At the r2SCAN meta-GGA level, NbNiGe in Pnma shows a one-dimensional rms displacement of Nb atoms at 298 K of 0.065 Å, a one-dimensional rms displacement of Ni atoms at 298 K of 0.077 Å and a one-dimensional rms displacement of Ge atoms at 298 K of 0.069 Å.
At the r2SCAN meta-GGA level, MgCuP4O12 in C2/c shows a one-dimensional rms displacement of Cu atoms at 298 K of 0.079 Å, a one-dimensional rms displacement of Mg atoms at 298 K of 0.082 Å, a one-dimensional rms displacement of P atoms at 298 K of 0.074 Å and a one-dimensional rms displacement of O atoms at 298 K of 0.102 Å.
According to r2SCAN+rVV10, the copper indium tin selenide CuInSnSe4 in I-4 has a one-dimensional rms displacement of Cu atoms at 298 K of 0.141 Å, a one-dimensional rms displacement of In atoms at 298 K of 0.117 Å, a one-dimensional rms displacement of Sn atoms at 298 K of 0.113 Å and a one-dimensional rms displacement of Se atoms at 298 K of 0.117 Å.
According to r2SCAN meta-GGA, the indium aluminum nitride InAlN2 in Pmc21 has a one-dimensional rms displacement of In atoms at 298 K of 0.064 Å, a one-dimensional rms displacement of Al atoms at 298 K of 0.061 Å and a one-dimensional rms displacement of N atoms at 298 K of 0.066 Å.
At the r2SCAN+rVV10 level, Ba6TeSe5 in C2/m shows a one-dimensional rms displacement of Ba atoms at 298 K of 0.107 Å, a one-dimensional rms displacement of Te atoms at 298 K of 0.107 Å and a one-dimensional rms displacement of Se atoms at 298 K of 0.111 Å.
At the r2SCAN+rVV10 level, the barium thulium sulfide BaTm2S4 in Pnma shows a one-dimensional rms displacement of Ba atoms at 298 K of 0.089 Å, a one-dimensional rms displacement of Tm atoms at 298 K of 0.082 Å and a one-dimensional rms displacement of S atoms at 298 K of 0.087 Å.
According to r2SCAN+rVV10, RbGeBr3 in Pna21 has a one-dimensional rms displacement of Rb atoms at 298 K of 0.212 Å, a one-dimensional rms displacement of Ge atoms at 298 K of 0.158 Å and a one-dimensional rms displacement of Br atoms at 298 K of 0.201 Å.
At the r2SCAN+rVV10 level, HfGeS3 in Pnma shows a one-dimensional rms displacement of Hf atoms at 298 K of 0.108 Å, a one-dimensional rms displacement of Ge atoms at 298 K of 0.163 Å and a one-dimensional rms displacement of S atoms at 298 K of 0.122 Å.
At the r2SCAN+rVV10 level, the zirconium telluride ZrTe3 in P21/m shows a one-dimensional rms displacement of Zr atoms at 298 K of 0.087 Å and a one-dimensional rms displacement of Te atoms at 298 K of 0.100 Å.
According to r2SCAN+rVV10, BaFe2Se3 in Pmc21 has a one-dimensional rms displacement of Ba atoms at 298 K of 0.144 Å, a one-dimensional rms displacement of Fe atoms at 298 K of 0.104 Å and a one-dimensional rms displacement of Se atoms at 298 K of 0.121 Å.
According to r2SCAN+rVV10, the potassium gadolinium copper selenide KGd2CuSe4 in Cmcm has a one-dimensional rms displacement of K atoms at 298 K of 0.137 Å, a one-dimensional rms displacement of Gd atoms at 298 K of 0.091 Å, a one-dimensional rms displacement of Cu atoms at 298 K of 0.119 Å and a one-dimensional rms displacement of Se atoms at 298 K of 0.099 Å.
At the r2SCAN meta-GGA level, CrAsTe in P213 shows a one-dimensional rms displacement of Cr atoms at 298 K of 0.074 Å, a one-dimensional rms displacement of As atoms at 298 K of 0.078 Å and a one-dimensional rms displacement of Te atoms at 298 K of 0.075 Å.
At the r2SCAN+U level, α-Co2P2O7 in P21/c shows a one-dimensional rms displacement of Co atoms at 298 K of 0.078 Å, a one-dimensional rms displacement of P atoms at 298 K of 0.066 Å and a one-dimensional rms displacement of O atoms at 298 K of 0.090 Å.
At the r2SCAN+rVV10 level, Ba2GeP2 in P21/c shows a one-dimensional rms displacement of Ba atoms at 298 K of 0.104 Å, a one-dimensional rms displacement of Ge atoms at 298 K of 0.098 Å and a one-dimensional rms displacement of P atoms at 298 K of 0.104 Å.
At the r2SCAN meta-GGA level, the calcium lutetium oxide CaLu2O4 in Fd-3m shows a one-dimensional rms displacement of Ca atoms at 298 K of 0.077 Å, a one-dimensional rms displacement of Lu atoms at 298 K of 0.068 Å and a one-dimensional rms displacement of O atoms at 298 K of 0.077 Å.
According to r2SCAN+U, Fe2O5P in C2/c has a one-dimensional rms displacement of Fe atoms at 298 K of 0.074 Å, a one-dimensional rms displacement of P atoms at 298 K of 0.063 Å and a one-dimensional rms displacement of O atoms at 298 K of 0.091 Å.